Calculated properties

SiO2(101) (α-cristobalite, 4.9 NH2/nm²), band of the symmetric N-H stretch of weakly hydrogen-bonded NH2 bonded to Si (one mode per cell) at the reacting site before the step N-H* + SiMe3(NMe2) → N-SiMe3* + HNMe2, simulation cell of 1.6 nm² by rev-vdW-DF2 (remark: not checked against measurements; one of several forms of this termination) -> surface-normal component of the infrared intensity per cell 0.6 km/mol
hydroxylated α-Al2O3(0001), with 15.3 bridging OH per nm², band of the bend of OH bonded to two Al (the 3rd highest in wavenumber of 3 such; one mode per cell) at the reacting site after the step O-H* + Hf(OMe)4 → O-Hf(OMe)3* + MeOH, 1.4 nm² cell by DFT (PBEsol) (remark: not checked against measurements; the product may have lower forms; rough, from few k-points) -> in-plane IR intensity per cell (x + y) 76 km/mol
Si(100)-(2×1), with one H on each dimer atom, band of the antisymmetric C-H stretch of CH3 bonded to C (2 modes per cell) at the reacting site after the step Si-H* + Si(nPr)Cl3 → Si-Si(nPr)Cl2* + HCl, 1.2 nm² cell by DFT (PBEsol) (remark: not checked against measurements; the product may have lower forms; rough, from few k-points) -> in-plane IR intensity per cell (x + y) 54 km/mol
β-Si3N4(0001) with 6.0 NH2 and 6.0 NH per nm², band of the bend of NH bonded to two Si (the 3rd highest in wavenumber of 4 such; one mode per cell) at the reacting site after the step N-H* + Si(nPr)Cl3 → N-Si(nPr)Cl2* + HCl, 1.5 nm² cell by DFT (PBEsol) (remark: not checked against measurements; the product may have lower forms; rough, from few k-points) -> in-plane IR intensity per cell (x + y) 230 km/mol
hydroxylated monoclinic ZrO2(-111) (bridging OH density 4.5 nm⁻²), band of the O-H stretch of OH bonded to two Zr (one mode per cell) at the reacting site before the step O-H* + SiMe3(NMe2) → O-SiMe3* + HNMe2, simulation cell of 1.3 nm² by rev-vdW-DF2 (remark: not checked against measurements) -> surface-normal component of the infrared intensity per cell 8.6 km/mol
bare AlN(10-10), band of the Al-N stretch of N bonded to Al and two C (mixed with the motion of the slab's own bonds; one mode per cell) at the reacting site after the step SiMe3(NMe2) → SiMe3* + NMe2*, 0.9 nm² cell by rev-vdW-DF2 (remark: not checked against measurements; the product may have lower forms) -> surface-normal component of the infrared intensity per cell 3.5 km/mol
hydroxylated monoclinic HfO2(-111) slab carrying 2.3 bridging and 2.3 terminal OH groups per square nanometer, band of the twist of CH2 bonded to C and S (mixed with the rock of CH3 bonded to C; wag of CH2 bonded to C and S; one mode per cell) at the reacting site after the step OH* + EtSH → SEt* + H2O, simulation cell of 1.3 nm² by DFT (PBEsol) (remark: not checked against measurements; the product may have lower forms; rough, from few k-points) -> in-plane IR intensity per cell (x + y) 4.0 km/mol
otherwise H-covered Ge(110), band of the Ge-Si stretch of SiH2 bonded to C and Ge (one mode per cell) at the reacting site after the step SiH3CH3(g) → SiH2CH3* + H* (at two bonded surface atoms (bare Ge and bare Ge)), 1.4 nm² cell by DFT (PBEsol) (remark: not checked against measurements; the product may have lower forms) -> surface-normal component of the infrared intensity per cell 0.0 km/mol
Al(111) (clean), band of the Al-Cl stretch of Cl bonded to Al (one mode per cell) at the reacting site after the step HfCl4 → HfCl3* + Cl*, simulation cell of 1.1 nm² by DFT (PBEsol) (remark: not checked against measurements; the product may have lower forms) -> surface-normal component of the infrared intensity per cell 11 km/mol
otherwise H-covered 4H-SiC(000-1) with bilayer steps, band of the umbrella of SiH3 bonded to Si (one mode per cell) at the reacting site after the step SiH4(g) → SiH3* + H* (at an atom of a step's edge and the lower terrace's nearest (bare Si and bare C); with very narrow terraces), simulation cell of 2.6 nm² by rev-vdW-DF2 (remark: not checked against measurements; the product may have lower forms) -> surface-normal component of the infrared intensity per cell 47 km/mol
Cu(111) (clean), band of the twist of CH2 bonded to C and S (mixed with the rock of CH3 bonded to C; the higher in wavenumber of 2 such; one mode per cell) at the reacting site after the step EtSH → SEt* + H* (EtSH dissociates at a bond to H), simulation cell of 0.9 nm² by DFT (PBEsol) (remark: not checked against measurements; the product may have lower forms) -> surface-normal component of the infrared intensity per cell 0.4 km/mol
bare Co(0001), band of the Co-S stretch of S bonded to C and three Co (mixed with the motion of the slab's own bonds; one mode per cell) at the reacting site after the step EtSH → SEt* + H* (EtSH dissociates at a bond to H), 0.8 nm² cell by rev-vdW-DF2 (remark: not checked against measurements; the product may have lower forms) -> surface-normal component of the infrared intensity per cell 0.0 km/mol